Computed values

- BaRhF5 in C2/c: r2SCAN with spin–orbit coupling VB split-off energy 0.15 eV, energy separation of the spin-split valence bands 0.00 meV, valence-band linear Rashba/Dresselhaus spin-splitting coefficient 0.00 eV Å, magnitude of the conduction-band spin splitting 0.00 meV, spin-splitting coefficient α for conduction electrons 0.00 eV Å
- K3HSe in Pm-3m, #221: r2SCAN with spin–orbit coupling VB split-off energy 0.31 eV, energy separation of the spin-split valence bands 0.00 meV, valence-band linear Rashba/Dresselhaus spin-splitting coefficient 0.00 eV Å, magnitude of the conduction-band spin splitting 0.00 meV, spin-splitting coefficient α for conduction electrons 0.00 eV Å
- LiAcAsH in P4/nmm, #129: r2SCAN with spin–orbit coupling VB split-off energy 0.38 eV, energy separation of the spin-split valence bands 0.00 meV, valence-band linear Rashba/Dresselhaus spin-splitting coefficient 0.00 eV Å, magnitude of the conduction-band spin splitting 0.00 meV, spin-splitting coefficient α for conduction electrons 0.00 eV Å
- LiCuIn2Se4 in I-4, #82: r2SCAN with spin–orbit coupling VB split-off energy 0.13 eV, energy separation of the spin-split valence bands 0.00 meV, valence-band linear Rashba/Dresselhaus spin-splitting coefficient 0.13 eV Å, magnitude of the conduction-band spin splitting 0.00 meV
- Ag2InAlTe4 in I-4: r2SCAN with spin–orbit coupling VB split-off energy 0.64 eV, energy separation of the spin-split valence bands 6 meV, valence-band linear Rashba/Dresselhaus spin-splitting coefficient 0.29 eV Å, magnitude of the conduction-band spin splitting 0.00 meV, spin-splitting coefficient α for conduction electrons 0.05 eV Å
- cubic perovskite barium hafnium sulfide: r2SCAN with spin–orbit coupling VB split-off energy 0.046 eV, energy separation of the spin-split valence bands 0.00 meV, valence-band linear Rashba/Dresselhaus spin-splitting coefficient 0.00 eV Å, conduction-band split-off energy 0.22 eV, magnitude of the conduction-band spin splitting 0.00 meV
- Cs2CaRuH6 in P-3m1: r2SCAN with spin–orbit coupling VB split-off energy 0.15 eV, energy separation of the spin-split valence bands 0.00 meV, valence-band linear Rashba/Dresselhaus spin-splitting coefficient 0.00 eV Å, magnitude of the conduction-band spin splitting 0.00 meV, spin-splitting coefficient α for conduction electrons 0.00 eV Å
- RaSr4Se5 in C2/m: r2SCAN with spin–orbit coupling VB split-off energy 0.43 eV, energy separation of the spin-split valence bands 0.00 meV, valence-band linear Rashba/Dresselhaus spin-splitting coefficient 0.00 eV Å, magnitude of the conduction-band spin splitting 0.00 meV, spin-splitting coefficient α for conduction electrons 0.00 eV Å
- lithium indium diselenide (LiInSe2) in Pna2_1, #33: r2SCAN with spin–orbit coupling VB split-off energy 0.38 eV, energy separation of the spin-split valence bands 0.00 meV, valence-band linear Rashba/Dresselhaus spin-splitting coefficient 0.12 eV Å, magnitude of the conduction-band spin splitting 0.00 meV
- MgHg2CdTe4 in I-42m, #121: r2SCAN with spin–orbit coupling VB split-off energy 0.79 eV, energy separation of the spin-split valence bands 1 meV, valence-band linear Rashba/Dresselhaus spin-splitting coefficient 0.27 eV Å, magnitude of the conduction-band spin splitting 0.00 meV, spin-splitting coefficient α for conduction electrons 0.09 eV Å
- elpasolite Rb2NaGaF6: r2SCAN with spin–orbit coupling VB split-off energy 0.032 eV, energy separation of the spin-split valence bands 0.00 meV, valence-band linear Rashba/Dresselhaus spin-splitting coefficient 0.00 eV Å, magnitude of the conduction-band spin splitting 0.00 meV, spin-splitting coefficient α for conduction electrons 0.00 eV Å
- RbSrCl3 in Pm-3m: r2SCAN with spin–orbit coupling VB split-off energy 0.061 eV, energy separation of the spin-split valence bands 0.00 meV, valence-band linear Rashba/Dresselhaus spin-splitting coefficient 0.00 eV Å, magnitude of the conduction-band spin splitting 0.00 meV, spin-splitting coefficient α for conduction electrons 0.00 eV Å
- MgCdTeSe in I2_12_12_1, #24: r2SCAN with spin–orbit coupling VB split-off energy 0.64 eV, energy separation of the spin-split valence bands 0.00 meV, magnitude of the conduction-band spin splitting 0.00 meV
- CsRb2NbTe4 in I-42m, #121: r2SCAN with spin–orbit coupling VB split-off energy 0.40 eV, energy separation of the spin-split valence bands 6 meV, valence-band linear Rashba/Dresselhaus spin-splitting coefficient 0.15 eV Å, magnitude of the conduction-band spin splitting 0.00 meV, spin-splitting coefficient α for conduction electrons 0.06 eV Å
- barium hexafluorotitanate (BaTiF6) in Fm-3m, #225: r2SCAN with spin–orbit coupling VB split-off energy 0.032 eV, energy separation of the spin-split valence bands 0.00 meV, valence-band linear Rashba/Dresselhaus spin-splitting coefficient 0.00 eV Å, magnitude of the conduction-band spin splitting 0.00 meV, spin-splitting coefficient α for conduction electrons 0.00 eV Å
- defect chalcopyrite CdGa2S4 in I-4: r2SCAN with spin–orbit coupling VB split-off energy 0.077 eV, energy separation of the spin-split valence bands 14 meV, valence-band linear Rashba/Dresselhaus spin-splitting coefficient 0.16 eV Å, magnitude of the conduction-band spin splitting 0.00 meV
- BaSr2CaSe4 in P2/m: r2SCAN with spin–orbit coupling VB split-off energy 0.40 eV, energy separation of the spin-split valence bands 0.00 meV, valence-band linear Rashba/Dresselhaus spin-splitting coefficient 0.00 eV Å, magnitude of the conduction-band spin splitting 0.00 meV, spin-splitting coefficient α for conduction electrons 0.00 eV Å
- ZnInAlSe4 in I-4, #82: r2SCAN with spin–orbit coupling VB split-off energy 0.36 eV, energy separation of the spin-split valence bands 0.00 meV, magnitude of the conduction-band spin splitting 0.00 meV, spin-splitting coefficient α for conduction electrons 0.08 eV Å
- Fr2KTaTe4 in I-42m: r2SCAN with spin–orbit coupling VB split-off energy 0.40 eV, energy separation of the spin-split valence bands 0.00 meV, magnitude of the conduction-band spin splitting 2 meV, spin-splitting coefficient α for conduction electrons 0.09 eV Å
- CdZn3Se4 in P-43m: r2SCAN with spin–orbit coupling VB split-off energy 0.37 eV, energy separation of the spin-split valence bands 0.00 meV, magnitude of the conduction-band spin splitting 0.00 meV
- half-Heusler YNiSb: r2SCAN with spin–orbit coupling VB split-off energy 0.13 eV, energy separation of the spin-split valence bands 0.00 meV, magnitude of the conduction-band spin splitting 3 meV, spin-splitting coefficient α for conduction electrons 0.15 eV Å
- Ga2SbP in P-4m2: r2SCAN with spin–orbit coupling VB split-off energy 0.45 eV, energy separation of the spin-split valence bands 0.00 meV, magnitude of the conduction-band spin splitting 0.00 meV
- Ba8As5Cl in I-4, #82: r2SCAN with spin–orbit coupling VB split-off energy 0.23 eV, energy separation of the spin-split valence bands 43 meV, valence-band linear Rashba/Dresselhaus spin-splitting coefficient 0.29 eV Å, magnitude of the conduction-band spin splitting 0.00 meV
- TiMnCoGe in F-43m, #216: r2SCAN with spin–orbit coupling VB split-off energy 0.023 eV, energy separation of the spin-split valence bands 0.00 meV, magnitude of the conduction-band spin splitting 0.00 meV
- TaFeRuAl in F-43m, #216: r2SCAN with spin–orbit coupling VB split-off energy 0.047 eV, energy separation of the spin-split valence bands 0.00 meV, magnitude of the conduction-band spin splitting 0.00 meV, spin-splitting coefficient α for conduction electrons 0.07 eV Å
- ordered Ga0.75Al0.25P in P-43m, #215: r2SCAN with spin–orbit coupling VB split-off energy 0.076 eV, energy separation of the spin-split valence bands 0.00 meV, magnitude of the conduction-band spin splitting 0.00 meV
- Li2In2TeSe3 in C2, #5: r2SCAN with spin–orbit coupling VB split-off energy 0.52 eV, energy separation of the spin-split valence bands 0.00 meV, valence-band linear Rashba/Dresselhaus spin-splitting coefficient 0.20 eV Å, magnitude of the conduction-band spin splitting 0.00 meV, spin-splitting coefficient α for conduction electrons 0.24 eV Å
- AgInI4 in I-4, #82: r2SCAN with spin–orbit coupling VB split-off energy 0.79 eV, energy separation of the spin-split valence bands 0.00 meV, valence-band linear Rashba/Dresselhaus spin-splitting coefficient 0.11 eV Å, magnitude of the conduction-band spin splitting 0.00 meV, spin-splitting coefficient α for conduction electrons 0.15 eV Å
- RbK2SeF in P4/mmm: r2SCAN with spin–orbit coupling VB split-off energy 0.31 eV, energy separation of the spin-split valence bands 0.00 meV, valence-band linear Rashba/Dresselhaus spin-splitting coefficient 0.00 eV Å, magnitude of the conduction-band spin splitting 0.00 meV, spin-splitting coefficient α for conduction electrons 0.00 eV Å
- BaCaZnSb2 in Cmc2_1, #36: r2SCAN with spin–orbit coupling VB split-off energy 0.61 eV, energy separation of the spin-split valence bands 28 meV, valence-band linear Rashba/Dresselhaus spin-splitting coefficient 0.24 eV Å, magnitude of the conduction-band spin splitting 0.00 meV, spin-splitting coefficient α for conduction electrons 0.20 eV Å
- Li2AgAuI4 in I-42m, #121: r2SCAN with spin–orbit coupling VB split-off energy 0.41 eV, energy separation of the spin-split valence bands 13 meV, valence-band linear Rashba/Dresselhaus spin-splitting coefficient 0.32 eV Å, magnitude of the conduction-band spin splitting 0.00 meV, spin-splitting coefficient α for conduction electrons 0.09 eV Å
- zinc-blende AlAs in F-43m: r2SCAN with spin–orbit coupling VB split-off energy 0.29 eV, energy separation of the spin-split valence bands 0.00 meV, magnitude of the conduction-band spin splitting 0.00 meV